Calculated properties

At the PBE+D3(BJ) level, In4GaAs2Sb3 (Cm) shows a volume of 31.4 Å³ per atom. At the GGA-PBE level, rock-salt strontium sulfide shows a mean electronic relative permittivity of 4.648, a long-wavelength refractive index (mean over directions) of 2.156 and a birefringence (extraordinary less ordinary index) of 0.000. Experimentally, it has an electronic permittivity of 4.36 (rock-salt) and a refractive index of 2.11 (at 590 nm). At the SevenNet-l3i5 (machine-learned potential) level, HfNbO4 (P21/m) (remark: doubtful: it relaxed to a cell whose proportions differ from the given one's by over 8%) shows a shear modulus (Hill average) of 54.06 GPa, a Young's modulus (Hill average) of 145.2 GPa, a Poisson's ratio (Hill average) of 0.343, a longitudinal speed of sound in a polycrystal of 5.282 km/s, a transverse speed of sound in a polycrystal of 2.582 km/s and an elastic Debye temperature of 383.1 K. According to GGA-PBEsol, HgSnN2 (R3m) (ε_[11-20] = -1.2%, uniaxial) has a theoretical band gap of 0.00 eV.